As measured, BaTiO3 (tetragonal, P4mm) has a smallest direct gap of 3.05 eV (single crystal, 298 K, from k^2 extrapolation, optical absorption edge). We ran HSE06 on BaTiO$_{3}$ (barium metatitanate) (space group C222$_{1}$) and found that its computed smallest valence-to-conduction band gap at the same k-point is 3.625 eV.
We ran PBE+U on FeNO$_{2}$Sr (space group P4/mmm) (at 7.5 GPa) and found that its computed energy band gap is 0.00 eV.
We ran PBE+D3(BJ) on Al$_{4}$As$_{4}$In$_{3}$P$_{3}$ (space group R3m) (at 3 GPa) and found that its CBM effective mass is 0.36 mₑ.
We ran GGA-PBE on Au$_{3}$S$_{2}$Tl (space group C2/m) and found that its computed smallest valence-to-conduction band gap at the same k-point is 0.780 eV.